ωB97M-V//ωB97X-D3(BJ) run on the gas-phase oxidative addition CuCp + H2O → CuHCp(OH) (remark: this method missed its lab check on transition metals' reaction enthalpies) finished: reaction enthalpy at 298 K = 81.0 kJ/mol, Gibbs energy of reaction at 100 °C and 1 bar = 129.1 kJ/mol, Gibbs energy of reaction at 200 °C and 1 bar = 142.1 kJ/mol, Gibbs energy of reaction at 300 °C and 1 bar = 154.9 kJ/mol, Gibbs energy of reaction at 400 °C and 1 bar = 167.6 kJ/mol
DD-RSH-CAM run on tetragonal BaTiO₃, niobium replacing barium (NbBa) (remark: the perfect host is probably unstable at 0 K) finished: zero phonon line (hole capture at charge +2) = 2.85 eV, relaxation energy (hole capture at charge +2) = 1.32 eV, mean phonon energy (hole capture at charge +2) = 64 meV, classical barrier to nonradiative capture (hole capture at charge +2) = 0.44 eV, emission peak if radiative (hole capture at charge +2) = 1.53 eV, emission width at 300 K (hole capture at charge +2) = 0.74 eV